Calculated properties

- Ir<sub>2</sub>Co, film with its surfaces parallel to the (110) planes, approx. thickness: 9 Å, orientation: {100} (parent cubic basis): WC density of states within about 0.2 eV of the Fermi level 1.325 states/eV per atom, spin polarisation near the Fermi level -14.80 %, largest spin moment on one atom 1.201 μB
- V<sub>4</sub>W<sub>5</sub> in I4/mmm, (110) face, t<sub>film</sub> = 13.0 Å: v2-sregTM density of states within about 0.2 eV of the Fermi level 0.833 states/eV per atom
- Ba<sub>4</sub>ZnO in Cmcm, (001) face, t<sub>film</sub> = 10.7 Å: PBEsol density of states within about 0.2 eV of the Fermi level 1.000 states/eV per atom
- Zr<sub>5</sub>In in Cmmm, (010) face, t<sub>film</sub> = 20.4 Å: r2SCAN density of states within about 0.2 eV of the Fermi level 1.300 states/eV per atom
- LaYAl2 in P4/mmm, (110) surface, 15.5 Å film: HSE06 density of states within about 0.2 eV of the Fermi level 0.334 states/eV per atom
- Ti<sub>5</sub>MnIr<sub>6</sub> in P2/m, (001) face, t<sub>film</sub> = 19.8 Å: PBEsol (remark: not the ground state) density of states within about 0.2 eV of the Fermi level 0.696 states/eV per atom, spin polarisation near the Fermi level -12.22 %, largest spin moment on one atom 3.297 μB
- CaNbO<sub>3</sub> in R3c: HSE06 density of states within about 0.2 eV of the Fermi level 0.279 states/eV per atom
- Au6AgIn3 in P21/m, (010) surface, 4.6 Å film: rev-vdW-DF2 density of states within about 0.2 eV of the Fermi level 0.339 states/eV per atom
- AuZn2Ga in P4/mmm, (110) surface, 9.8 Å film: HSE06 density of states within about 0.2 eV of the Fermi level 0.207 states/eV per atom
- EuZn<sub>2</sub>Sn<sub>2</sub> in P4/nmm, (100) face, t<sub>film</sub> = 6.8 Å: HSE06 (remark: doubtful) density of states within about 0.2 eV of the Fermi level 0.298 states/eV per atom
- A15 wolfram, (311) face, t<sub>film</sub> = 3.6 Å: r2SCAN+SOC density of states within about 0.2 eV of the Fermi level 1.069 states/eV per atom
- Mg<sub>4</sub>PdZn<sub>2</sub> in R-3m: r2SCAN density of states within about 0.2 eV of the Fermi level 0.301 states/eV per atom
- nickel monosilicide, film with its surfaces parallel to the (001) planes, approximately 8 Å thick, with Pt on the outermost Ni sites: PBEsol density of states within about 0.2 eV of the Fermi level 0.375 states/eV per atom
- MgRh<sub>3</sub>In<sub>2</sub> in P-3m1: HSE03 density of states within about 0.2 eV of the Fermi level 0.211 states/eV per atom
- PtAg, film with its surfaces parallel to the (110) planes, approx. thickness: 8 Å, orientation: {100} (parent cubic basis), substitution: Au for outermost Ag: HSE06 density of states within about 0.2 eV of the Fermi level 0.433 states/eV per atom
- Nb<sub>3</sub>W<sub>4</sub>Mo<sub>4</sub>, film with its surfaces parallel to the (100) planes, thickness ≈ 14 Å, indices referred to the ordered cell: LDA density of states within about 0.2 eV of the Fermi level 0.618 states/eV per atom
- Lu<sub>2</sub>Cu<sub>2</sub>In in P4/mbm, (100) face, t<sub>film</sub> = 7.2 Å: r2SCAN+D3(BJ)-ATM (remark: doubtful) density of states within about 0.2 eV of the Fermi level 0.769 states/eV per atom
- ScIrGa in P-62m, (10-10) face, t<sub>film</sub> = 6.1 Å: HSE06 density of states within about 0.2 eV of the Fermi level 0.468 states/eV per atom
- Ru<sub>4</sub>NiAl<sub>5</sub> in P4/mmm, (110) face, t<sub>film</sub> = 8.4 Å: r2SCAN density of states within about 0.2 eV of the Fermi level 0.710 states/eV per atom
- ZrNb<sub>2</sub>Mo in P4/mmm, (110) face, t<sub>film</sub> = 4.6 Å: PBEsol density of states within about 0.2 eV of the Fermi level 1.414 states/eV per atom
- RhPdAs in P4/nmm, (100) face, t<sub>film</sub> = 7.7 Å: HISS density of states within about 0.2 eV of the Fermi level 0.338 states/eV per atom
- Pt<sub>5</sub>Cu<sub>2</sub>Ga in Pbam, (100) face, t<sub>film</sub> = 8.1 Å: BEEF-vdW density of states within about 0.2 eV of the Fermi level 0.836 states/eV per atom
- Y4PdAg2Ga in R-3m: PBEsol density of states within about 0.2 eV of the Fermi level 0.698 states/eV per atom, shear modulus (Hill average) 32.98 GPa, Young's modulus (Hill average) 87.09 GPa, elastic constant C11 126.8 GPa, elastic constant C12 62.18 GPa, elastic constant C13 53.25 GPa
- Mg<sub>3</sub>La<sub>3</sub>PdIn<sub>2</sub> in P-62m, (10-10) face, t<sub>film</sub> = 13.2 Å: PBEsol density of states within about 0.2 eV of the Fermi level 1.141 states/eV per atom
- ScAsTe in P4/nmm, (100) surface, 7.8 Å film: PBEsol density of states within about 0.2 eV of the Fermi level 0.181 states/eV per atom
- PtNiSb<sub>4</sub> in P2/m, (110) face, t<sub>film</sub> = 9.5 Å: PBEsol density of states within about 0.2 eV of the Fermi level 0.288 states/eV per atom
- Ti<sub>4</sub>VN<sub>4</sub> in I4/m: PBEsol density of states within about 0.2 eV of the Fermi level 0.466 states/eV per atom, shear modulus (Hill average) 164.4 GPa, Young's modulus (Hill average) 406.1 GPa, elastic constant C11 496.4 GPa, elastic constant C12 162.3 GPa, elastic constant C13 110.8 GPa
- PrMn<sub>2</sub>Ge<sub>2</sub> in I4/mmm: PBEsol (remark: doubtful) density of states within about 0.2 eV of the Fermi level 1.572 states/eV per atom, spin polarisation near the Fermi level 59.94 %
- SrCd<sub>2</sub>, film with its surfaces parallel to the (110) planes, approximately 11 Å thick, with Ag on the outermost Cd sites: WC density of states within about 0.2 eV of the Fermi level 0.714 states/eV per atom
- HfPd<sub>2</sub>Sn, film with its surfaces parallel to the (110) planes, film thickness ~9 Å: HSEsol density of states within about 0.2 eV of the Fermi level 0.412 states/eV per atom
- La<sub>3</sub>Au<sub>2</sub>Si<sub>4</sub> in C2/m: LDA density of states within about 0.2 eV of the Fermi level 0.482 states/eV per atom
- RuCo<sub>2</sub>PtAl<sub>4</sub>, film with its surfaces parallel to the (11-20) planes, approx. thickness: 8 Å, orientation: {110} (parent cubic basis): GAM (remark: doubtful) density of states within about 0.2 eV of the Fermi level 0.598 states/eV per atom